Task: estimate the ωB97M-V//ωB97X-D3(BJ) result for the reactant complex of the gas-phase ligand exchange SiH(N(CH3)2)3 + AlCl3 → SiCl(N(CH3)2)3 + AlHCl2 (spin singlet) (remark: not checked against measurements).
Answer: relative enthalpy ΔH at 298 K (isolated reactants taken as zero) -149.0 kJ mol⁻¹

Q: What does HSE06 give for Ga substituting for Al near the interface of Al2O3 with the cation-terminated In0.5Ga0.5As(001) surface (6.0 Å into the amorphous Al2O3 from interface 2, the lower cation-terminated (001) face of In0.5Ga0.5As against Al2O3, at a site bonded to 5 O) (remark: one site in one model; shallow levels aren't counted)?
A: The defect charge q stable over the whole In0.5Ga0.5As bandgap is 0.00 e.